Crystal  Symmetry  System  Method  IP [eV]
Al5As3Se3 (010)  Cm, No. 8  -  r2SCAN meta-GGA  5.7
BiNiO(AsO4)  P-1  (100) surface  r²SCAN+U  5.9
Ca3Ge2O7 (100)  Cmc2_1, No. 36  -  r2SCAN meta-GGA  4.5
YBi3O6 (11-20)  R-3, No. 148  -  r2SCAN meta-GGA  5.0
MgGa2SnN4 (102)  I-42m, No. 121  -  r2SCAN meta-GGA  5.1
La2OSe2 (011)  P2_1/c, No. 14  -  r²SCAN+rVV10  5.3
MgHg2Se3  Imm2  (010) surface  r²SCAN+rVV10  6.0
ordered SrTe0.25Se0.75 (11-20)  R3m, No. 160  -  r²SCAN+rVV10  4.8